First-principles data

reaction AlI3* → AlI2* + I* on Al-terminated θ-CuAl2(001) precovered with 2.2 Me-amd per nm², 1.83 nm² cell, Me-amd: N,N'-dimethylacetamidinate by rev-vdW-DF2 (remark: the layer has a lower arrangement that the search missed; the layer rearranges into a higher form than its reference, and a lower one may exist) -> TS Al···I distance (bond cleavage) 3.42 Å, TS imaginary mode frequency with a frozen slab (absolute value) 82 cm⁻¹, net Bader charge of the adsorbate at the transition state -1.40 e, ZPE difference between transition state and initial state -0.01 eV